Li13Pd3 [P4/mmm] by derived from the RPA on formation and cohesion (on PBEsol's orbitals) => ΔE$_{f}$ per Li atom (RPA) -0.25 eV
YBe$_{2}$F$_{7}$ [Cmmm] by DFT-PBE => average volume per atom 21.5 Å3/atom
Tc$_{3}$Ni [P6$_{3}$/mmc] by DFT (r2SCAN) => formation energy -0.12 eV/atom
CsNb$_{2}$Cl$_{7}$ [Fdd2] by hybrid DFT (HSE06) => calculated lowest direct bandgap 1.75 eV, calculated density 3.25 g/cm^3
BeCO$_{3}$ [C222$_{1}$] by r2SCAN0 => calculated band gap 8.47 eV
Gd3CrS6 [C2/m] by DFT-PBE => average volume per atom 21.5 Å3/atom
CsNaV$_{2}$O$_{6}$ [C2/c] by DFT (r2SCAN) => calculated lowest direct bandgap 3.58 eV
Ca$_{2}$MnMoO$_{6}$ [R$\bar{3}$] by r2SCAN+U => average volume per atom 11.6 Å3/atom
BC6 [R-3] by DFT (r2SCAN) => total magnetic moment per atom 0.00 μB per atom
Cr$_{2}$F$_{7}$ [C2/c] by r2SCAN+U => calculated density 3.27 g/cm^3, ΔE vs. competing phases 23 meV atom⁻¹
ZrCu$_{4}$In [F$\bar{4}$3m] by DFT (r2SCAN) => B$_{0}$ 140 GPa
tavorite-type LiMg(SO$_{4}$)F by hybrid DFT (HSE06) => calculated band gap 8.22 eV
Ta$_{2}$Cr$_{3}$Fe [P6$_{3}$/mmc] by DFT-PBEsol => total magnetic moment per atom 0.00 μB per atom
LiNiO2 [Cc] by a test of r2SCAN's magnetic order (no splitting calculated) => HSE06-calculated average altermagnetic (AM) splitting of opposite-spin bands 0.000 eV
Bi$_{7}$Sb [R3m] by r2SCAN+D4 => energy cost of exfoliation per unit area (ΔE$_{exf}$) 22.4 meV/Å²
TlCa$_{2}$I$_{5}$ [Cc] by DFT-PBE => average volume per atom 45.0 Å3/atom
MoAlB$_{4}$ [Immm] by DFT (r2SCAN) => calculated density 5.38 g/cm^3, cohesive energy per atom 5.88 eV/atom, electronic DOS g(E$_{F}$) 0.273 per eV per atom
Eu$_{2}$CoSi$_{3}$ [Fmmm] by DFT-PBE => calculated density 6.10 g/cm^3, ΔE vs. competing phases 80 meV atom⁻¹, cohesive energy per atom 4.32 eV/atom, electronic DOS g(E$_{F}$) 1.40 per eV per atom
TmNiBeSi [Cmcm] by DFT-PBE (remark: 4f moments left out) => total magnetic moment per atom 0.00 μB per atom
Sc$_{6}$NiSi$_{3}$ [P6$_{3}$/m] by DFT (r2SCAN) => total magnetic moment per atom 0.00 μB per atom
Al$_{2}$CrTe$_{4}$ [I4/m] by DFT (r2SCAN) => calculated lowest direct bandgap 1.70 eV
Na$_{2}$ZnH$_{4}$ [I$\bar{4}$2d] by DFT-PBE => total magnetic moment per atom 0.00 μB per atom
Cu3CdMn4O12 [Im-3] by DFT (r2SCAN) => average volume per atom 9.3 Å3/atom
LuCo$_{6}$Ge$_{6}$ [P6/mmm] by DFT (r2SCAN) => average volume per atom 13.0 Å3/atom
NaCu$_{2}$S$_{2}$ [I4/mmm] by DFT (r2SCAN) => average volume per atom 17.4 Å3/atom
Ni7O8 [Fm-3m] by DFT (r2SCAN) => average volume per atom 9.4 Å3/atom
K$_{2}$TlLa$_{3}$Se$_{6}$ [C2/m] by r2SCAN+rVV10 => formation energy -1.95 eV/atom
LiPdPb [Cmcm] by DFT (r2SCAN) => calculated density 9.68 g/cm^3, ΔE vs. competing phases -33 meV atom⁻¹, cohesive energy per atom 3.27 eV/atom, electronic DOS g(E$_{F}$) 0.28 per eV per atom
Sr$_{2}$GeTcO$_{6}$ [Cmmm] by r2SCAN+rVV10 => largest site-resolved magnetic moment 1.43 μB, magnetization 0.00 T, lowest energy among non-FM spin configurations, referenced to FM -627 meV per magnetic atom
BaZn2N2 [I41/amd] by DFT (r2SCAN) => B$_{0}$ 68 GPa
Ba4B2ON4 [C2/m] by DFT (r2SCAN) => proportion of oxygen p states at the valence band edge 0.0 %
CdGe$_{2}$O$_{5}$ [C2/c] by DFT (r2SCAN) => average volume per atom 11.3 Å3/atom